Within DD-PBE0 on HSE06 geometries, the complex formed by Be on a lattice site and N on a lattice site in cubic carbon (Fd-3m) (charge 0, spin 1/2, about Cs symmetry, nucleus: C with 4 C at 1.53 to 1.55 Å, 4.01 Å from the atom with the most spin, mean of 2 alike) is found to have an isotropic HFCC for ¹³C of 6.96 MHz, an axial component b of the carbon-13 hyperfine tensor (A∥ = a + 2b) of 3.40 MHz and an atomic spin population (Voronoi partitioning) of 0.022 electrons.
Within r²SCAN on HSE06 geometries, the complex formed by a vanadium dopant on a Si site and a Si-site vacancy in 4H-silicon carbide (4H polytype, charge -2, spin 1/2, on the hexagonal site of Si and the quasi-cubic site of Si, about C1 symmetry, nucleus: C with 3 Si at 1.79 to 1.81 Å, 3.31 Å from the atom with the most spin) (remark: the ground state is unsure; in a test radical the isotropic part was over 25% off the all-electron value) is found to have an isotropic HFCC for ¹³C of 66.7 MHz and an axial component b of the carbon-13 hyperfine tensor (A∥ = a + 2b) of 18.4 MHz.